According to DFT-r2SCAN, Pb substituting for Si in A15 V3Si (Pm-3n) (12.5% Pb) has a lattice parameter a of 4.720 Å, a doped-site bond distance d_avg, averaged over the 12 nearest neighbours of 2.767 Å and a ΔV/V (per-atom volumes) of 2.734 %.
According to DFT-r2SCAN, substitutional Ni on the Rh site in RhBiS (P213, #198) (12.5% Ni) has a lattice parameter a of 6.174 Å, a doped-site bond distance d_avg, averaged over the 6 nearest neighbours of 2.531 Å and a ΔV/V (per-atom volumes) of -0.541 %.
At the DFT-r2SCAN level, In2Ga2PAs3 (Pm, #6) shows a lattice parameter a of 5.816 Å, a unit cell dimension b of 4.111 Å and a c-axis length of 8.287 Å.
At the DFT-r2SCAN level, Cu3In (P63/mmc, #194) shows a lattice parameter a of 5.445 Å and a c-axis length of 4.319 Å.
According to DFT-r2SCAN, substitutional Ga on the Hg site (site 3 of 3) in ordered HgSe0.6Te0.4 (Cm, #8) (1 in 15) has a lattice parameter a of 7.716 Å, a unit cell dimension b of 22.48 Å, a c-axis length of 4.478 Å, a doped-site bond distance d_avg, averaged over the 4 nearest neighbours of 2.565 Å and a ΔV/V (per-atom volumes) of -0.311 %.
According to DFT-r2SCAN, Zr substituting for Ti in TiNb2Ga2 (P4/mbm) (1 in 6) has a lattice parameter a of 6.910 Å, a c-axis length of 3.512 Å, a doped-site bond distance d_avg, averaged over the 4 nearest neighbours of 2.767 Å and a ΔV/V (per-atom volumes) of 1.078 %.
At the DFT-r2SCAN level, Ga6NP2As3 (C2, #5) shows a lattice parameter a of 5.411 Å, a unit cell dimension b of 16.08 Å and a c-axis length of 5.402 Å.
According to DFT-r2SCAN, MgPd7As2Te2 (I4/mmm, #139) has a lattice parameter a of 3.944 Å and a c-axis length of 29.42 Å.
According to DFT-r2SCAN, substitutional Hg on the Al site (site 1 of 3) in Al7NAs6 (R3, #146) (1 in 21) has a lattice parameter a of 10.27 Å, a c-axis length of 9.533 Å, a ⟨d_NN⟩ at the dopant site of 2.531 Å and a ΔV/V (per-atom volumes) of 1.459 %.
According to DFT-r2SCAN, In2Al6SnSb7 (Imm2, #44) (far pair) has a lattice parameter a of 8.841 Å, a unit cell dimension b of 8.734 Å, a c-axis length of 25.58 Å and a shortest Sn···Sn pair distance d_min of 7.546 Å.
At the DFT-r2SCAN level, substitutional Bi on the Si site (site 1 of 2) in beta-B3Si (1 in 16) shows a lattice parameter a of 8.446 Å, a unit cell dimension b of 12.65 Å, a c-axis length of 6.234 Å, a doped-site bond distance d_avg, averaged over the 2 nearest neighbours of 2.207 Å and a ΔV/V (per-atom volumes) of 2.233 %.
According to DFT-r2SCAN, substitutional Be on the Si site (site 1 of 2) in orthorhombic FeSi2 (3.12% Be) has a lattice parameter a of 9.803 Å, a unit cell dimension b of 7.705 Å, a c-axis length of 7.742 Å, a doped-site bond distance d_avg, averaged over the 9 nearest neighbours of 2.405 Å and a ΔV/V (per-atom volumes) of -0.290 %.
According to DFT-r2SCAN, Se substituting for Cl in a sheet of CaZnAsCl (1 in 8) has a lattice parameter a of 4.125 Å, a thickness between the outermost atoms of 10.07 Å, a doped-site bond distance d_avg, averaged over the 3 nearest neighbours of 2.719 Å and an areal strain based on area per atom of -0.361 %.
At the DFT-r2SCAN level, Sc2CrSbO8 (Cmmm) shows a lattice parameter a of 6.514 Å, a unit cell dimension b of 6.726 Å and a c-axis length of 6.155 Å.
At the DFT-r2SCAN level, Ca2Zn4InGa3 (P-4m2) shows a lattice parameter a of 4.180 Å and a c-axis length of 11.23 Å.
According to DFT-r2SCAN, Ag2Bi2ZrO4Se2 (I4/mmm) has a lattice parameter a of 3.832 Å, a c-axis length of 24.93 Å, a crystal density of 8.592 g/cm³, an average nearest-neighbour interatomic distance of 2.455 Å and an average distance between Ag and its 8 nearest neighbours of 2.742 Å.